Computed values

* (101) face of alpha-cristobalite SiO2 carrying 4.9 hydroxyls per square nanometre as single silanols, F atom (bonded to Nb; accepting an H bond from O; one of 4 alike) of intact adsorbed NbF5, surface coverage 0.61 nm⁻²: PBEsol ΔSCF on r²SCAN+rVV10 geometries (remark: not checked against measurements) F 1s CLS relative to gas-phase NbF5 (F bonded to Nb, averaged over 5 atoms) -1.50 eV
* α-Ga2O3, interstitial Pt, each chemical potential set to the energy per atom of the pure element: HSE06 (remark: a lower state may be missing; the guest may have taken a host atom's site; a hybrid suits this metal reservoir poorly; not checked against measurements) formation energy with the Fermi level at midgap 4.92 eV, preferred defect charge q with the electron chemical potential at mid-gap 4 e, formation energy at the VBM for charge state +4 -4.36 eV
* diamond-cubic Ge [Fd-3m], vacancy of Ge next to interstitial F, at the measured lattice, charge +1, Cs symmetry, local vibrational mode: the only one, mainly a stretch of Ge-F: r²SCAN (remark: the cell may be too small; may depend on the cell's size and k-points) fractional contribution of the defect's fluorine atom to the kinetic energy of the mode 0.78, fraction of the mode's kinetic energy on a Ge atom 1.83 Å from the defect's F atom 0.22, angle of the mode eigenvector to a ⟨111⟩ axis at the defect's fluorine atom 12 deg
* gaseous ReO3F, name: fluorotrioxorhenium: binary-encounter-Bethe (BEB) theory on G0W0 levels//ωB97X-D3(BJ) (remark: not checked against measurements) Maxwellian electron-impact ionization rate coefficient at Te = 2 eV 5.6e-17 m³/s, Maxwellian electron-impact ionization rate coefficient at Te = 3 eV 7.4e-16 m³/s, Maxwellian electron-impact ionization rate coefficient at Te = 5 eV 6.9e-15 m³/s, Maxwellian electron-impact ionization rate coefficient at Te = 10 eV 4.7e-14 m³/s
* thermal atomic layer deposition of iridium on Ir(100) from Ir(MeCp)(chd) with N2H4 as the co-reactant, doses: 10 Pa for 2 s then 100 Pa for 10 s, with 5 s purges, chd: 1,3-cyclohexadiene: a mean-field microkinetic model on r²SCAN+rVV10//rev-vdW-DF2 (worse than guessing on published processes) (remark: this model missed its lab check; the precursor already loosens a ligand as it lands; the model has no sink for the precursor's carbon, so any that stays limits growth; no sign that the precursor is stable) high-temperature end of the ALD window for a scan from 50 to 400 °C 400 °C
* InGaZnO4 (amorphous), In atom (bonded to 5 O; 3.27 Å from the defect) at an O vacancy with one H 2.7 Å away (charge -1; as H on metal; the missing O was bonded to 1 In and 3 Zn; the metals nearest to the vacant site are In at 1.4 Å, Zn at 2.2 Å, Zn at 2.4 Å, Zn at 3.0 Å and In at 3.2 Å): HSE06 on r²SCAN geometries (remark: such values missed their lab check, which had only other elements; a learned potential made the glass; metals trap two of the electrons, and in HSE06 such forms are almost never as stable as charge +1; includes a lasting rearrangement of the glass) quadrupole coupling constant C_Q of ¹¹⁵In -200 MHz
* AlI adsorbed on Al/Cu-terminated θ-CuAl2(101): r²SCAN+rVV10//rev-vdW-DF2 (remark: the same calculation in rev-vdW-DF2 missed its lab check) E_ads (negative if bound) -2.50 eV, ΔEf (vs. Al(s), HI(g), H2(g)) -1.64 eV
* product complex of the gas-phase ligand exchange Hf(N(CH3)2)4 + AlCl3 → Hf(N(CH3)2)3Cl + Al(N(CH3)2)Cl2, 2S+1 = 1: ωB97X-D3(BJ) ΔS with respect to the free reactants at 298 K and 1 bar -223.5 J/(mol K), length of the additional N-Al bond between the two reactants 1.90 Å, Mayer bond index of the additional N–Al bond joining the two reactants 0.70, Hirshfeld charge of the first reactant fragment 0.32 e
* wurtzite GaN [P63mc, hexagonal], Fe on the Ga site adjacent to Li on the Ga site, charge state +1, S = 3, approximately Cs symmetry: PBEsol on HSE06 geometries (remark: may be spin-contaminated; not a gapped ground state in this method) net unpaired spin on all iron atoms combined 3.20 electrons, net unpaired spin on all gallium atoms combined 0.18 electrons, net unpaired spin on all lithium atoms combined 0.05 electrons, net unpaired spin on all nitrogen atoms combined 2.58 electrons
* Si2N2O [Cmc21], Cr on Si's site, net spin 3 μB at charge -3 and 4 μB at charge -4: HISS (remark: one charge is never the lowest (negative U); the same atoms are lower as another defect; the spin is unsure; an unsure charge correction; such values missed their lab check) vertical photoionization energy for electron emission from charge state -4 1.70 eV, vertical transition energy for radiative hole capture, initial charge state -4 5.73 eV
* Br-adsorbed Pt(111) (θ = 5.0 Br/nm², initially adsorbate-free surface), A = 0.80 nm² per surface cell: RPBE//r²SCAN+rVV10 (remark: r2SCAN+rVV10 missed its lab check on level shifts; r2SCAN+rVV10's magnetism here may be an artefact) ΔΦ relative to the unmodified surface -0.78 eV
* aminated monoclinic HfO2(001), with 3.8 bridging NH2 and 3.8 bridging OH per nm², band of the bend of OH bonded to two Hf (the 3rd highest in wavenumber of 3 such; 2 modes per cell) at the reacting site after the step N-H* + HfCl4 → N-HfCl3* + HCl, 1.1 nm² cell: r²SCAN+rVV10 (remark: not checked against measurements; the product may have lower forms) IR intensity per cell with the field normal to the surface 29 km/mol
* initially bare Rh(100), after adsorbing 13.9 S per nm², 1.15 nm² cell: r²SCAN+rVV10 (remark: a rebuilt layer, which a real surface needn't reach; from a provisional projection; its electronic state is in doubt; r2SCAN+rVV10's magnetism here may be an artefact) S-Rh ICOHP (avg.), added S attached to 4 Rh -2.98 eV, mean ICOBI per S–Rh bond, added S with 4 Rh neighbors 0.47
* gaseous InMe(NCO), name: (isocyanato)(methyl)indium: binary-encounter-Bethe (BEB) theory on G0W0 levels//ωB97X-D3(BJ) (remark: this method missed its lab check) maximum total EI cross section 12.5 Å²
* MgO [Fm-3m], B on Mg's site next to Li on Mg's site, charge -1, spin 1/2, about Cs symmetry: PBEsol on HSE06 geometries net unpaired spin on all boron atoms combined 0.52 electrons, net unpaired spin on all lithium atoms combined 0.01 electrons, net unpaired spin on all magnesium atoms combined 0.15 electrons, net unpaired spin on all oxygen atoms combined 0.32 electrons
* wurtzite ZnO(10-10) fluorinated to 11.9 F/nm², F atom (bonded to Mo; one of 3 alike) of intact adsorbed MoF6, surface coverage 0.75 nm⁻²: HSE06 ΔSCF on r²SCAN+rVV10 geometries (remark: its lab check passed, but had no case like this; the surface is metastable, as it has a lower form; partly dissociated, with a bond stretched by over 18%; at best metastable, as a reacted form is lower; a bond of the surface opens; less sure, as electrons probably drifted into a level that the hole pulls down) F 1s core ionization energy (relative to the vacuum level of the surface with no adsorbate, calibrated using one experimental peak) 691.84 eV
* slab model of the tetragonal Hf0.5Zr0.5O2 (112) surface (P42/nmc, free-standing, 8 cation layers), 2 H2O adsorbed on each side of the slab per 37 Å² cell, Hf and Zr on alternating planes, indexed to a 3.6 × 3.6 × 5.2 Å bulk cell: PBEsol on r²SCAN+rVV10 geometries (remark: not checked against measurements; it may have no barrier to the lower form; sensitive to the arrangement of H; only metastable) absolute vacuum-level difference between the two surfaces 0.42 eV
* amorphous oxide with a metal composition of In:Ga:Zn = 2:1:3, O atom (bonded to 2 In and 2 Zn; 2.73 Å from the defect) at an O vacancy with one H 3.7 Å away (charge +1; as H on metal; the missing O was bonded to 3 In and 2 Zn; the metals nearest to the vacant site are Zn at 2.2 Å, In at 2.2 Å, In at 2.3 Å, In at 2.5 Å and Zn at 2.5 Å): r²SCAN (remark: such values missed their lab check; a learned potential made the glass) ¹⁷O quadrupolar coupling constant C_Q 2.90 MHz, EFG tensor asymmetry 0.86
* O vacancy with added H and F near the interface of amorphous SiO2 on amorphous InGaZnO4, 1.6 Å deep in a-SiO2, measured from interface 1: HSE06 (remark: one site in one model) total spin magnetisation in charge state +2 0.00 μB
* Ba,Ta-codoped polar orthorhombic HfO2 (Pca2₁) with 6.25% Ba and 12.5% Ta on the cation sites, stress-free boundary conditions, one quasirandom Hf26Ta4Ba2O64 simulation cell, whole-cell polarization switching that swaps polar and spacer layers: r²SCAN (remark: not checked against measurements) activation barrier for ferroelectric switching 25.8 meV per formula unit, total energy change on polarization reversal with the dopant configuration frozen -11.4 meV per formula unit, c-axis spontaneous polarization, half the polarization change on switching 46.2 μC cm⁻²
* gaseous Sb(OH)(OiPr)2, name: hydroxodiisopropoxoantimony: G0W0@ωB97X-D3(BJ)//ωB97X-D3(BJ) ionisation energy of occupied level 1, counted from the highest, degenerate levels grouped 9.8 eV
* Ca,Ta-codoped polar orthorhombic Hf0.5Zr0.5O2 (Pca2₁) with 6.25% Ca and 12.5% Ta on the cation sites, stress-free boundary conditions, one quasirandom Hf13Zr13Ta4Ca2O64 simulation cell, whole-cell polarization switching that swaps polar and spacer layers: r²SCAN+rVV10 (remark: this method missed its lab check; real films switch at far lower fields) intrinsic coercive field from the maximum slope of the switching path, forward 9.6 MV/cm, intrinsic coercive field from the maximum slope of the switching path, backward 10.3 MV/cm
* rhombohedral BaTiO3, Mg on the Ba site: r²SCAN (remark: this charge state isn't settled) dNN(Mg–O) at q = +3 2.13 Å, off-center displacement of Mg (charge state +3) 0.82 Å
* zinc-blende GaP [F-43m, cubic], Hg on the Ga site, charge 0, spin 1/2, about Cs symmetry, nucleus: P with 4 Ga at 2.36 to 2.37 Å, 3.76 Å from the atom with the most spin, mean of 2 alike: PBEsol on HSE06 geometries (remark: probably depends on the cell's size; sensitive to the k-mesh; the isotropic part lacks core polarization; in a test radical the isotropic part was over 25% off the all-electron value) isotropic ³¹P hyperfine coupling constant 12.8 MHz, axial hyperfine parameter b of phosphorus-31 (with A∥ = a + 2b) 13.5 MHz
* wurtzite AlN [P63mc, hexagonal], interstitial Fe, orientation-averaged, net charge +3 e, 1 unpaired e⁻, free-carrier scattering not included: r²SCAN + T-matrix and Boltzmann transport (remark: this method missed its lab check on dopants that give free carriers; the defect's scattering is probably a little low; leaves out scattering by the defect's spin or reorientation) kL (300 K, defect conc. 1e17 cm⁻³) 344 W/(m K), phononic thermal conductivity at room temperature with 1 × 10¹⁸ defects per cubic centimeter 338 W/(m K), lattice thermal conductivity (LTC) with 1 × 10^19 defects/cm^3 at room temperature 290 W/(m K), lattice thermal conductivity κL (300 K, 1e20 defects/cm³) 153 W/(m K), lattice thermal conductivity at room temperature for a defect concentration of 1 × 10²¹ cm⁻³ 51.7 W/(m K)
* 4H-SiC, Si vacancy adjacent to interstitial H, at a hexagonal (h) Si lattice site, total spin moment 2 μB in the -1 charge state and 1 μB in the -2 charge state, a metastable rather than ground state in the -2 charge state: r²SCAN (remark: the spin is unsure) ΔQ in the one-dimensional configuration coordinate diagram (-1/-2) 0.76 amu^½ Å, maximum displacement of any atom between the q = -1 and q = -2 geometries 0.06 Å
* cubic In2O3, Ir on the In site, In site with S6 point symmetry, q = +1, N_unpaired = 1, no scattering by free carriers, 1×10²⁰ defects per cm³: r²SCAN + T-matrix and Boltzmann transport (remark: this method missed its lab check on dopants that give free carriers; leaves out scattering by the defect's spin or reorientation) average mass-only phonon-defect scattering rate at 0.5 THz 0.0073 ns⁻¹, average mass-only phonon-defect scattering rate at 1 THz 0.13 ns⁻¹, average mass-only phonon-defect scattering rate at 1.5 THz 0.87 ns⁻¹, average mass-only phonon-defect scattering rate at 2 THz 4.8 ns⁻¹, average mass-only phonon-defect scattering rate at 3 THz 33 ns⁻¹, average mass-only phonon-defect scattering rate at 4 THz 26 ns⁻¹
* amorphous oxide with a metal composition of In:Ga:Zn = 3:1:1, In atom (bonded to 5 O at 2.09 to 2.21 Å), melt-quench model no. 7, without defects: HSE06 on r²SCAN geometries (remark: such values missed their lab check, which had only other elements; a learned potential made the glass) quadrupole coupling constant C_Q of ¹¹⁵In 291 MHz
* aqueous conversion of [La(C6H5O7)(OH)(H2O)5]⁻ (square antiprismatic, singlet, ligand bound by 2 carboxyl O, protonated at alcohol O) to [La(C6H5O7)(OH)(H2O)3]⁻ (pentagonal bipyramidal, singlet, ligand bound by 1 alcohol OH and 2 carboxyl O, protonated at coordinated alcohol O), balanced by liquid water; ligand, in any protonation state: citrate: PBE0-D3(BJ)/SMD//B3LYP-D4 with no outer waters (remark: not checked against measurements) ΔG°(25 °C) -23.6 kJ mol⁻¹
* clean Si(100)-p(2×2) buckled-dimer surface after addition of 1.7 Br atoms per nm², recoil ejection of SiBr from the surface, 1.18 nm² cell, 0 K, initial velocity along the outward normal given to the whole SiBr unit, which is anchored by 3 Si-Si bonds and whose Si sits 2.08 Å below the top atom: HSE06 on r²SCAN geometries (remark: the same calculation in r2SCAN missed its lab check on differences between elements' cohesive energies) single-point removal energy of neutral SiBr with no geometry optimization 6.12 eV
* amorphous oxide with a metal composition of In:Ga:Zn = 1:1:2, Zn atom (bonded to 4 O at 1.88 to 2.32 Å), melt-quench model no. 7, without defects: r²SCAN (remark: such values missed their lab check; a learned potential made the glass) ⁶⁷Zn quadrupole coupling constant (C_Q) 33.9 MHz, EFG tensor asymmetry 0.47
* H_i near the o-Hf0.5Zr0.5O2(100)/a-Al2O3 interface, 5.4 Å from interface 2 in a-Al2O3, bonded to 1 O for q = +1 and to 2 Al for q = -1: TASK (remark: one site in one model; a metastable level in HSE06; its depth differs with its charge; the same calculation in HSE06 missed its lab check) Et − EV (0/-1, o-Hf0.5Zr0.5O2) 1.71 eV